Formula & Symmetry & System & Functional & Remark & Result & experimental value \\
\hline
As2 Ba1 Hg1 Sr1 & P3m1, #156 & - & PBE & doubtful: it includes the strain energy of another functional's geometry & enthalpy of formation -0.77 eV per atom & - \\
H2 Li1 N1 & Fddd, #70 & - & PBE+D3(BJ) & - & static dielectric constant κ 6.2 & - \\
Re11MnC4 & Amm2 & - & PBE & - & maximum local spin moment 0.010 μ_B & - \\
Fe2 Ni1 Pt1 & P3m1, #156 & - & SCAN & - & magnetic moment per atom 1.73 μ_B/atom & - \\
Al2O3 & R-3 & -4.5% biaxial strain in the (0001) plane & mBJ & - & electron band mass 0.45 m_0 & - \\
Al3 As2 P1 & Imm2, #44 & with the lattice vectors of Ga$_3$PAs$_2$ & PBEsol & without LO-TO splitting & highest phonon wavenumber at q = 0 (without LO–TO splitting) 425 1/cm & - \\
cubic KBH4 & F-43m & -1% uniaxial strain along [110] & PBE & - & lowest ω$_{opt}$(Γ) (< 0 if imaginary) 161.0 1/cm; mean clamped-ion dielectric constant 2.302; mean long-wavelength refractive index 1.517 & unstrained KBH4 (cubic, F-43m): refractive index 1.494 (at 589 nm) \\
ordered GaP$_{0.25}$As$_{0.75}$ & R3m, #160 & -3% uniaxial deformation along [0001] & PBE & - & strain averaged over the two transverse directions 0.565 % & - \\
ordered Al$_{1.5}$Ga$_{0.5}$O$_3$ & Cm, #8 & (010) plane strained biaxially by -3% & PBEsol & - & V/N 9.3 A^3/atom & - \\
B2 CuPd & Pm$\bar{3}$m, #221 & (001) plane strained biaxially by +1% & PBEsol & - & Fermi-surface average of v$_F$ 3.654 10⁵ m/s; elastic strain energy 0.822 meV per atom; mean biaxial stress (tension positive) 1.019 GPa & - \\
Mg1 O6 Pt1 Sr3 & R$\bar{3}$c, #167 & -0.8% uniaxial deformation along [1$\bar{1}$00] & LDA & doubtful: the differences between the cells may be largely numerical noise or rounding & harmonic average of the effective mass of holes over crystal directions 1.681 m_0 & - \\
TaVO5 & I4mm & on the lattice of TaNbO5 & revTPSS & doubtful: the gap is so narrow that the bands may be crossed or inverted & calculated bandgap energy 0.14 eV & - \\
Au1 Pd1 Sn8 & C222, #21 & (100) plane strained biaxially by -3% & WC & doubtful & near-Fermi-level density of states (DOS, window half-width ≈ 0.2 eV) 0.409 states/eV per atom & - \\
Hf1 O8 Si2 Sn1 & I$\bar{4}$m2, #119 & - & PBEsol & - & electron band mass 0.42 m_0 & - \\
Cd2 Te3 Zn1 & Imm2, #44 & - & PBEsol & - & arithmetic mean of the Voigt and Reuss shear moduli 16.62 GPa; polycrystalline Young's modulus (Hill) 44.31 GPa; polycrystalline Poisson's ratio ν (Hill average) 0.333; v$_L$ (polycrystal) 3.378 km/s; transverse elastic wave velocity in the polycrystal 1.689 km/s & - \\
Mo1 S8 Ta1 W2 & P3m1, #156 & +1.5% uniaxial deformation along [1$\bar{1}$00] & LDA & - & near-Fermi-level density of states (DOS, window half-width ≈ 0.4 eV) 0.166 states/eV per atom & - \\
Al2 In1 P3 & Imm2, #44 & - & PW91 & - & calculated lowest direct band-gap energy E$_{dir}$ 1.674 eV & - \\
Sb2 Se1 Te2 & - & two-dimensional (2D) nanosheet, in-plane ε$_{xx}$ = ε$_{yy}$ = -1% & PET-OMat-S (machine-learned potential) & - & elastic strain energy 1.352 meV per atom; mean in-plane stress (σ$_{xx}$ + σ$_{yy}$)/2 (negative in compression) -0.687 N/m & - \\
ordered Sn$_{0.25}$Si$_{0.25}$Ge$_{0.5}$ & P3m1, #156 & at 3 GPa & PBE & - & near-Fermi-level density of states (DOS, window half-width ≈ 0.2 eV) 0.086 states/eV per atom & - \\
Al1 N5 Sc3 Y1 & Cm, #8 & - & PBEsol & - & enthalpy of formation -1.78 eV per atom & - \\
nickel(II) orthosilicate spinel & - & FM ordering & rSCAN & - & magnetic moment per atom 0.57 μ_B/atom & - \\
wurtzite aluminium phosphide & P6$_3$mc, #186 & +2% axial strain along [1$\bar{1}$00] at fixed cross-section & GW (G₀W₀@PBE) & - & calculated bandgap energy 2.60 eV & unstrained AlP (phase not stated): band gap 2.5 eV (at 0 or 4 K) \\
Hf1 S8 Ti2 Zr1 & Pm, #6 & (001) plane strained biaxially by -3.6% & GLLB-SC & doubtful & electron band mass 0.42 m_0 & - \\
B2 Mn1 Ta1 & Amm2, #38 & - & r2SCAN & - & magnetic moment per atom 0.56 μ_B/atom & - \\
tungsten sulfoselenide (WSeS) & - & two-dimensional (2D) nanosheet & LDA & doubtful & ionization potential 5.32 eV & - \\
ilmenite-type magnesium metasilicate & - & - & HSE06@PBE & - & calculated bandgap energy 7.69 eV & MgSiO3 (enstatite, Pbca): band gap 8.8 eV (300 K, normal-incidence specular reflectance) \\
Bi2 Mo1 O6 & Cmce, #64 & at 12 GPa & PBE & - & calculated bandgap energy 0.00 eV & Bi2 Mo1 O6 (Pca21) at ambient pressure: optical gap 2.66 eV (powder, microspheres, Tauc plot) \\
CuZn6O7 & Imm2 & - & MACE-MPA-0 (machine-learned potential) & - & lowest ω$_{opt}$(Γ) (< 0 if imaginary) 47.08 1/cm & - \\
O6 Sn1 Sr2 Ti1 & I4/m, #87 & +3% axial strain along [110] at fixed cross-section & HSE03 & - & calculated lowest direct band-gap energy E$_{dir}$ 3.913 eV & - \\
Ge1 Si5 & I$\bar{4}$m2, #119 & (110) plane strained biaxially by -1.5% & PBEsol & - & unit-cell parameter a 3.870 Å; unit-cell parameter c 16.17 Å; calculated density 2.923 g/cm3; mean NN distance 2.351 Å; minimum first-shell distance around Ge 2.381 Å; longest center-to-vertex distance in the Ge coordination polyhedron 2.381 Å & - \\
B1 Ga1 N1 P1 & P3m1, #156 & with the lattice vectors of InBNP & PET-OMat-S (machine-learned potential) & - & arithmetic mean of the Voigt and Reuss shear moduli 48.95 GPa; polycrystalline Young's modulus (Hill) 109.2 GPa; stiffness matrix element C11 201.7 GPa; stiffness matrix element C12 21.14 GPa; stiffness matrix element C13 -8.41 GPa; stiffness matrix element C33 74.44 GPa & - \\
C1 Hg1 Ru3 & Pm$\bar{3}$m, #221 & -1% uniaxial deformation along [110] & r2SCAN & - & near-Fermi-level density of states (DOS, window half-width ≈ 0.2 eV) 0.611 states/eV per atom & - \\